Calculated properties

| compound | symmetry | system | theory | remark | result |
|---|---|---|---|---|---|
| alpha-caustic soda | Cmcm | free holes | HSE06 with spin–orbit coupling | - | Seebeck coefficient S at T = 900 K and doping concentration 1e+18 cm⁻³ 874 uV/K; Seebeck coefficient S at T = 900 K and doping concentration 1e+19 cm⁻³ 676 uV/K; Seebeck coefficient S at T = 900 K and doping concentration 1e+20 cm⁻³ 478 uV/K; Seebeck coefficient S at T = 900 K and doping concentration 1e+21 cm⁻³ 283 uV/K |
| Heusler GaHfNi₂ | - | - | PBEsol with spin–orbit coupling | - | TCR at 300 K 0.34 % per K; 77 K resistivity 12 μΩ cm; resistivity of a 8 nm nanowire along the most favorable of the three axes at 300 K 65 μΩ cm; current-weighted electron mean free path at 300 K 2.1 nm; τ_Drude (300 K) 4.7 fs; electronic heat conductivity λe at 300 K by the Wiedemann–Franz–Lorenz law 13 W m-1 K-1 |
| Pt3In7 | Im-3m | holes | r²SCAN with spin–orbit coupling | The undoped crystal's own electrons and holes change the coefficient by 10 μV/K or more up to 10²¹ per cm³ at 300 K, up to 10²¹ at 600 K and up to 10²¹ at 900 K, and the second set's often at heavier doping and lower temperature too. Those values, of which some even have their sign reversed, hang on the overlap, and on giving electrons and holes the same relaxation time. HSE06 gives these bands no gap | Seebeck coefficient S at T = 900 K and doping concentration 1e+18 cm⁻³ -2 uV/K; Seebeck coefficient S at T = 900 K and doping concentration 1e+19 cm⁻³ -2 uV/K; Seebeck coefficient S at T = 900 K and doping concentration 1e+20 cm⁻³ -2 uV/K; Seebeck coefficient S at T = 900 K and doping concentration 1e+21 cm⁻³ -6 uV/K |
| tetragonal AsSeSm | P4/nmm | - | DFT-r2SCAN | In frozen waves, with the same functional and other k-points, the mode nearest to the one at 254i cm⁻¹ lies at 225i, so that frequency is doubtful | modulus of volume elasticity 82 GPa |
| orthorhombic magnesium thioaluminate | Pnma | - | DFT-r2SCAN | - | phonon free energy at 50 K 50 meV per atom; phonon free energy at 100 K 48 meV per atom; phonon free energy at 200 K 38 meV per atom; phonon free energy at 298 K 18 meV per atom; phonon free energy at 600 K -81 meV per atom; phonon free energy at 1000 K -270 meV per atom |
| KYP2O7 | Cmcm | holes | r²SCAN with spin–orbit coupling | - | Seebeck coefficient S at T = 300 K and doping concentration 1e+18 cm⁻³ 680 uV/K; Seebeck coefficient S at T = 300 K and doping concentration 1e+19 cm⁻³ 482 uV/K; Seebeck coefficient S at T = 300 K and doping concentration 1e+20 cm⁻³ 291 uV/K; Seebeck coefficient S at T = 300 K and doping concentration 1e+21 cm⁻³ 142 uV/K |
| triclinic NaMg₂(SO₃)₂(OH)·H₂O | P1̄ | - | r²SCAN+rVV10 | - | dω/dP of the highest-frequency phonon -24.1 cm-1/GPa; γi of the highest-frequency mode -0.30; minimum mode Grüneisen parameter γ_min (ω ≥ 50 cm-1) -0.44; modulus of volume elasticity 45 GPa |
| triclinic CsGeS₅Ta | P1̄ | - | HSE06 with spin–orbit coupling | - | σ/τ in the direction of maximum conductivity at zero doping and T = 900 K 0.00092 ×10¹⁸ per Ω m s; undoped conductivity-to-relaxation-time ratio in the second most conductive principal direction at 900 K 0.00016 ×10¹⁸ per Ω m s; relaxation-time-normalized conductivity at 900 K (undoped, third-highest principal value) 7.8e-05 ×10¹⁸ per Ω m s |